Q: What does DD-PBE0 give for nitrogen substituting for oxygen in amorphous InGaZnO4 with a low density of 4.75 g/cm³ (at an O site originally bonded to Ga at 1.84 Å, In at 2.04 Å, In at 2.11 Å) (remark: a learned potential made the glass; not checked against measurements, and a related check on crystals missed; a single hole may be bound too weakly; one site in one model)?
A: The donor ionization energy (0/+1) is 2.33 eV, the (-1/0) level's depth below the conduction band minimum is 1.31 eV, the (0/+1) level relative to the valence band maximum is 1.75 eV and the acceptor ionization energy (-1/0) is 2.77 eV.

Task: estimate the DD-PBE0 result for the F_O defect in a-Ga-Zn-O (Ga/Zn = 2/1) (at an O site originally bonded to Ga at 1.86 Å, Ga at 1.92 Å, Ga at 2.02 Å) (remark: a learned potential made the glass; not checked against measurements; one site in one model).
Answer: (-1/+1) level's depth below the conduction band minimum 0.50 eV